[MACE-MPA-0 (machine-learned potential)] AlTi₄CN₂ (space group P-6m2, No. 187): formation energy = -1.15 eV per atom
[rVV10] TaSnTiS₆ (space group P3m1, No. 156): formation energy = -0.99 eV per atom
[PET-MAD-S 1.6 (machine-learned potential)] CuK₄RbSb₂ (space group R-3m, No. 166): formation energy = -0.50 eV per atom
[OFR2] InTlSe (space group C2/m, No. 12) (remark: doubtful: it includes the strain energy of another functional's geometry): formation energy = -0.37 eV per atom
[r2SCAN+D3(BJ)] V3SeS (space group Cmcm): formation energy = -0.74 eV per atom
[SevenNet-l3i5 (machine-learned potential)] copper cadmium tin sulfide (space group Aem2, No. 39): formation energy = -0.36 eV per atom
[r2SCAN] Hf₄Se (space group Pm-3m, No. 221): formation energy = 0.00 eV per atom
[vdW-DF-cx] SrTl2Se2O8 (space group R-3m) (remark: doubtful: it includes the strain energy of another functional's geometry): formation energy = -1.08 eV per atom
[r2SCAN] Ga₂NiRh₄Cr (space group P4/mmm, No. 123) (remark: doubtful): formation energy = -0.45 eV per atom
[LAK] ordered Sr₀.₂₅Ba₀.₇₅Au (space group P3m1, No. 156) (remark: doubtful: it includes the strain energy of another functional's geometry): formation energy = -0.68 eV per atom
[r2SCAN] Ag₃Ni₂Y₃ (space group P-62m, No. 189): formation energy = -0.35 eV per atom
[SG4] Sn₃Zr₂S₄Se₆ (space group P3m1, No. 156) (remark: doubtful: it includes the strain energy of another functional's geometry): formation energy = -0.79 eV per atom
[LDA] SnCr₂C (space group R3m, No. 160) (remark: doubtful: it includes the strain energy of another functional's geometry): formation energy = 0.18 eV per atom
[r2SCAN] CoCu (space group Pmma, No. 51): formation energy = 0.14 eV per atom
[PBEsol] CdNi₂Sc (space group Fm-3m, No. 225): formation energy = -0.31 eV per atom
[MACE-MPA-0 (machine-learned potential)] NbTa₃K₄O₁₂ (space group Im-3m, No. 229): formation energy = -2.76 eV per atom